A neutral Ta monovacancy in cubic Ta3Mo5 [#229] (cell size N_atoms = 32) was studied in mBEEF, where its density of states within about 0.4 eV of the Fermi level equals 0.692 states/eV per atom. Within GGA-PBEsol, Pb at the In position (next to 6 Pd) in trigonal Y2PtPd3In2 [#156] (sublattice concentration 1/8) is found to have a density of states within about 0.4 eV of the Fermi level of 0.545 states/eV per atom. Within N12, a neutral Ni-on-Pd antisite in PdNiIn2 [Fm-3m] (32-atom cell) is found to have a density of states within about 0.4 eV of the Fermi level of 0.438 states/eV per atom. Within r2SCAN+rVV10, cubic V6RuCo [#200] is found to have a density of states within about 0.4 eV of the Fermi level of 0.828 states/eV per atom. A neutral Ge antisite on the Ni site in tetragonal Pt2Ni2GeSi [#99] (cell size N_atoms = 24) was studied in TM, where its density of states within about 0.4 eV of the Fermi level equals 0.409 states/eV per atom. Within GGA-PBEsol, Mn at the Cu position in spinel GeCu2O4 [#141] (sublattice concentration 1/8) (remark: not the ground state; doubtful: it relaxed to a cell whose proportions differ from the given one's by over 8%) is found to have a density of states within about 0.4 eV of the Fermi level of 0.249 states/eV per atom, a spin polarisation near the Fermi level of -48.30 %, a net spin moment of the cell of 9.945 μB and a largest spin moment on one atom of 3.275 μB. Within rMS-RPBEl, hexagonal Ti4CuGaN2 [#187] is found to have a density of states within about 0.4 eV of the Fermi level of 0.531 states/eV per atom. Within r2SCAN meta-GGA, orthorhombic PtCo2Rh3Al6 [#65] is found to have a density of states within about 0.4 eV of the Fermi level of 0.282 states/eV per atom, a spin polarisation near the Fermi level of 42.74 % and a largest spin moment on one atom of 0.914 μB. Within GGA-PBEsol, Ge substituting for Si in Ra2Si [Fm-3m] (1 in 8) is found to have a density of states within about 0.4 eV of the Fermi level of 0.578 states/eV per atom. As substituting for Ge (9-fold site) in Sr2Au2Ge3 [P21/m] (1 in 12) was studied in GGA-PBEsol, where its density of states within about 0.4 eV of the Fermi level equals 0.296 states/eV per atom. A neutral Au vacancy in AuCu3 [P63/mmc] (24-atom cell) was studied in PBEsol+D3(BJ), where its density of states within about 0.4 eV of the Fermi level equals 0.333 states/eV per atom. Bi at the Sb position in hexagonal La3CSb [#194] (sublattice concentration 1/6) was studied in GGA-PBEsol, where its density of states within about 0.4 eV of the Fermi level equals 0.800 states/eV per atom. Within SOGGA, Si substituting for Al in κ-Co3AlC [Pm-3m] (25% Si) is found to have a density of states within about 0.4 eV of the Fermi level of 0.705 states/eV per atom. Within DFT-LDA, NpOs2Si2 [I4/mmm] is found to have a density of states within about 0.4 eV of the Fermi level of 1.693 states/eV per atom, a spin polarisation near the Fermi level of 66.68 % and a largest spin moment on one atom of 3.222 μB. Bi at the Sn position in hexagonal Zr6IrSn2 [#189] (sublattice concentration 1/6) was studied in N12, where its density of states within about 0.4 eV of the Fermi level equals 0.985 states/eV per atom. orthorhombic Sr2MoO4 [#69] was studied in TM, where its density of states within about 0.4 eV of the Fermi level equals 0.380 states/eV per atom. Within GGA-PBEsol, a neutral Ni monovacancy (site 1 of 3) in tetragonal Y2Ni4GeAs3 [#115] (cell size N_atoms = 30) is found to have a density of states within about 0.4 eV of the Fermi level of 0.481 states/eV per atom. Ga at the Si position in orthorhombic HfWSi [#62] (sublattice concentration 1/8) was studied in r2SCAN meta-GGA, where its density of states within about 0.4 eV of the Fermi level equals 0.333 states/eV per atom. Within r2SCAN meta-GGA, Ge at the Tl position in trigonal LaPdTl [#157] (sublattice concentration 1/9) is found to have a density of states within about 0.4 eV of the Fermi level of 0.580 states/eV per atom. Within r2SCAN meta-GGA, Ag substituting for Pd (4-fold site) in MgLa2Pd3As4 [C222] (1 in 9) is found to have a density of states within about 0.4 eV of the Fermi level of 0.285 states/eV per atom. Within r2SCAN meta-GGA, orthorhombic La2Pt2SiGe3 [#38] is found to have a density of states within about 0.4 eV of the Fermi level of 0.361 states/eV per atom, a shear modulus (Hill average) of 49.97 GPa, a Young's modulus (Hill average) of 130.1 GPa, an energy of mixing from LaPtGe2 and LaPtSi2 in the Cmcm structure of 25.40 meV/atom, a Poisson's ratio (Hill average) of 0.302 and a longitudinal speed of sound in a polycrystal of 4.399 km/s. Within r2SCAN+rVV10, orthorhombic Co6Mg3AlSi2 [#71] is found to have a density of states within about 0.4 eV of the Fermi level of 0.289 states/eV per atom and an energy of mixing from Co2MgSi and Co2MgAl in the Fm-3m structure of -23.50 meV/atom. Within r2SCAN meta-GGA, Hf2ZrNi2Si3 [C2/m] is found to have a density of states within about 0.4 eV of the Fermi level of 0.501 states/eV per atom. Within OFR2, rhombohedral PtCu3 [#166] is found to have a density of states within about 0.4 eV of the Fermi level of 0.367 states/eV per atom. Within HSE06 hybrid DFT, a neutral Mo monovacancy in tetragonal WMoGe2Si2 [#123] (cell size N_atoms = 24) is found to have a density of states within about 0.4 eV of the Fermi level of 0.134 states/eV per atom. A neutral Sr monovacancy in tetragonal Sr2Ag3InGa4 [#115] (cell size N_atoms = 30) was studied in HLE17, where its density of states within about 0.4 eV of the Fermi level equals 0.513 states/eV per atom. Within HSEsol, Ni substituting for Rh in Sr2Rh2Ga3 [C2/m] (1 in 8) (remark: doubtful: the cells may differ in a second way, such as a distortion that only some of them made, so their differences needn't come from the stated change) is found to have a density of states within about 0.4 eV of the Fermi level of 0.321 states/eV per atom. Within MS-B86bl, rhombohedral Sc4Pd2CuGa [#166] is found to have a density of states within about 0.4 eV of the Fermi level of 0.603 states/eV per atom. Within GGA-PBEsol, a neutral P antisite on the Mn site in tetragonal BaMnRhP2 [#119] (cell size N_atoms = 25) is found to have a density of states within about 0.4 eV of the Fermi level of 0.579 states/eV per atom. A neutral Ni antisite on the Mg site (next to 10 Mg, 1 Ni and 1 Sn) in hexagonal Mg14NiSn [#187] (cell size N_atoms = 32) was studied in DFT-LDA, where its density of states within about 0.4 eV of the Fermi level equals 0.358 states/eV per atom. A neutral As monovacancy (site 1 of 2) in monoclinic In3N2As [#8] (cell size N_atoms = 36) was studied in r2SCAN meta-GGA, where its density of states within about 0.4 eV of the Fermi level equals 0.105 states/eV per atom. N at the O position (next to 2 Ir and 1 Ni) in tetragonal IrNiO4 [#109] (sublattice concentration 1/16) was studied in r2SCAN+rVV10, where its density of states within about 0.4 eV of the Fermi level equals 0.432 states/eV per atom, its spin polarisation near the Fermi level equals 18.18 %, its net spin moment of the cell equals 3.247 μB and its largest spin moment on one atom equals 1.049 μB.